Relaxed structures from a DFT study of P on C's site next to vanadium (V, which isn't a vacancy) on Si's site in SiC (P63mc); 4H polytype, on the quasi-cubic site of C and the quasi-cubic site of Si

They can include metastable forms, forms that only their symmetry keeps from distorting, and reference structures, such as a clean host or a free molecule. Many lattices were held, and may come from another functional. Learned potentials proposed many of the starting structures, and made any amorphous part.

A supercell with the defect (79 C, 1 P, 79 Si and 1 V atoms, net moment 2 μB), relaxed in HSE06:
160
Lattice="-6.1558 10.6622 0 7.6948 -2.6655 -10.0772 -12.3116 -5.3311 0" pbc="T T T"
P -10.773 2.667 -8.387
C -6.181 -5.288 -8.187
C -3.047 -5.281 -8.187
C -7.695 -2.664 -8.189
C -4.619 -2.662 -8.19
C 1.515 -2.661 -8.186
C 4.559 -2.666 -8.191
C -1.534 -2.641 -8.185
C -9.208 -0.041 -8.187
C -6.151 0 -8.189
C -3.076 -0.004 -8.184
C 0.002 0.007 -8.187
C 3.074 0 -8.186
C -1.541 2.644 -8.186
C -7.636 2.669 -8.185
C -4.594 2.665 -8.189
C 1.54 2.666 -8.185
C -6.155 5.334 -8.188
C -3.084 5.328 -8.191
C -0.029 5.283 -8.191
Si -0.011 -3.552 -7.558
Si -6.171 -3.53 -7.556
Si -3.065 -3.519 -7.56
Si -7.681 -0.911 -7.556
Si -4.617 -0.89 -7.562
Si 1.531 -0.884 -7.553
Si 4.611 -0.887 -7.556
Si -6.117 1.777 -7.556
Si -3.073 1.767 -7.556
Si 0.003 1.773 -7.552
Si 3.078 1.778 -7.56
Si -7.687 4.448 -7.551
Si -4.618 4.44 -7.559
Si -1.56 4.41 -7.563
Si 1.538 4.439 -7.556
Si -3.117 7.106 -7.563
Si -4.615 -6.029 -7.51
Si -1.531 -0.875 -7.55
Si -9.068 1.687 -7.509
Si -0.168 7.012 -7.512
C -7.69 -6.224 -5.665
C -9.233 -3.552 -5.666
C -6.16 -3.55 -5.659
C -3.083 -3.549 -5.668
C -10.774 -0.88 -5.665
C -7.694 -0.891 -5.66
C -4.623 -0.892 -5.67
C 1.533 -0.885 -5.65
C -6.149 1.776 -5.66
C -3.079 1.775 -5.663
C -7.696 4.443 -5.656
C -4.62 4.441 -5.663
C -1.545 4.441 -5.671
C -6.162 7.107 -5.665
C -3.083 7.105 -5.671
C -1.534 -0.882 -5.647
C -12.335 1.765 -5.644
C -9.212 1.768 -5.641
C 0.001 1.774 -5.65
C -10.773 4.467 -5.642
Si -10.773 2.667 -5.061
Si -6.162 -5.322 -5.026
Si -10.77 -2.656 -5.049
Si -7.697 -2.665 -5.033
Si -4.62 -2.663 -5.038
Si -1.546 -2.666 -5.047
Si -9.23 -0.008 -5.026
Si -6.155 -0.001 -5.038
Si -3.088 -0.003 -5.048
Si 0.001 0.003 -4.998
Si 3.085 -0.001 -5.049
Si -7.679 2.67 -5.024
Si -4.612 2.666 -5.035
Si -1.542 2.671 -5.048
Si -9.226 5.342 -5.027
Si -6.155 5.334 -5.036
Si -3.081 5.331 -5.042
Si -0.007 5.32 -5.028
Si -4.616 7.993 -5.049
Si -1.553 7.998 -5.028
C -9.209 -5.338 -3.174
C -10.767 -2.641 -3.173
C -6.164 -0.001 -3.15
C -3.104 -0.009 -3.174
C -10.774 2.663 -3.166
C -1.543 2.687 -3.174
C -3.076 5.332 -3.155
C -7.714 7.98 -3.173
C -4.6 7.983 -3.175
C -7.697 -2.666 -3.144
C -4.621 -2.667 -3.149
C -12.314 -0.003 -3.145
C -9.233 0.004 -3.145
C 0 0.001 -3.061
C -13.852 2.666 -3.145
C -7.69 2.669 -3.142
C -4.617 2.666 -3.146
C -12.307 5.331 -3.144
C -9.233 5.327 -3.146
C -6.154 5.332 -3.147
Si -10.695 -4.398 -2.54
Si -7.684 -4.443 -2.513
Si -12.311 -1.78 -2.522
Si -9.229 -1.766 -2.512
Si -6.157 -1.776 -2.517
Si -3.08 -1.778 -2.525
Si -13.852 0.888 -2.519
Si -10.774 0.889 -2.522
Si -7.696 0.893 -2.517
Si -4.629 0.887 -2.517
Si -1.614 0.93 -2.543
Si -15.39 3.556 -2.523
Si -12.309 3.553 -2.522
Si -9.235 3.55 -2.522
Si -6.152 3.557 -2.513
Si -3.079 3.562 -2.518
Si -10.768 6.219 -2.517
Si -7.697 6.211 -2.515
Si -4.61 6.215 -2.519
Si -6.156 8.8 -2.541
C -10.582 -4.334 -0.702
C -1.722 0.991 -0.705
C -6.157 8.676 -0.704
C -12.31 -1.78 -0.625
C -6.155 -1.774 -0.622
C -9.214 -1.74 -0.619
V 0 0 -0.593
C -13.849 0.89 -0.623
C -10.777 0.89 -0.625
C -7.7 0.901 -0.623
C -4.655 0.887 -0.623
C -9.24 3.541 -0.626
C -15.389 3.557 -0.625
C -12.306 3.553 -0.624
C -6.156 3.557 -0.62
C -3.089 3.577 -0.623
C -13.809 6.219 -0.62
C -10.758 6.217 -0.623
C -7.711 6.187 -0.622
C -4.602 6.199 -0.624
C -9.233 8.885 -0.627
Si -7.691 -2.664 -0.004
Si -10.745 -2.643 -0.008
Si -12.314 -0.002 -0.006
Si -9.231 0.02 -0.001
Si -6.177 0.003 -0.002
Si -3.113 0.008 -0.011
Si -13.85 2.667 -0.006
Si -10.775 2.659 -0.001
Si -7.695 2.67 -0.002
Si -4.621 2.665 -0.004
Si -1.559 2.681 -0.008
Si -15.355 5.344 -0.008
Si -12.29 5.33 -0.003
Si -9.237 5.311 -0.002
Si -6.154 5.33 -0.003
Si -3.077 5.332 -0.002
Si -10.772 7.995 -0.006
Si -7.704 7.963 -0.011
Si -4.611 7.972 -0.008
